| Formula | Space group | Case | Method | Remark | Result |
|---|---|---|---|---|---|
| BaSrHf2O6 | P4/mmm, No. 123 | - | DFT-LDA | - | computed smallest direct gap 3.782 eV |
| aragonite-type SrCO3 | - | - | DFT-LDA | doubtful | hole mass (harmonic mean over directions) 1.880 m_e |
| ZrSn4S8Se2 | P3m1 | +1.5% biaxial strain in the (0001) plane, other dimensions held | r2SCAN+rVV10 | - | mean electron mass 0.61 electron masses |
| TiV2MoN4 | P3m1 | P3m1 order with 9% unlike pairs | DFT (PBEsol) | - | lattice constant a 2.784 Å; lattice constant c 10.75 Å; density 6.941 g/cm³; mean distance to the nearest neighbour 2.083 Å |
| delta-NbN | - | - | DFT (PBE) | - | density of states within about 0.2 eV of the Fermi level 0.480 states/eV per atom; mean Fermi velocity 8.401 10⁵ m/s |
| ordered GaP0.6As0.4 | R3m, No. 160 | +0.5% [0001] uniaxial strain | CHGNet 0.3.0 (machine-learned potential) | - | volume 21.8 Å³ per atom |
| Zn2CdS3 | Cmc21, No. 36 | - | DFT (PBE) | - | hole mass (harmonic mean over directions) 0.407 m_e |
| TiWO4 | Cmmm, No. 65 | under biaxial strain of -2.4% in the (001) plane | DFT (PBE) | doubtful | energy relative to the unstrained cell 16.25 meV/atom |
| SnGeHf2O6 | - | two-dimensional structure, +1% in-plane biaxial strain | r2SCAN meta-GGA | doubtful | ionization potential 6.19 eV |
| Sr2CoVO6 | P4/mmm | at 16 GPa | DFT-LDA | - | computed band gap 0.00 eV |
| BaAg2O2 | I41/amd, No. 141 | - | r2SCAN+rVV10 | - | computed band gap 2.13 eV |
| ordered Si0.5Sn0.5 | I-4m2, No. 119 | - | DFT (PBE) | - | volume 22.4 Å³ per atom |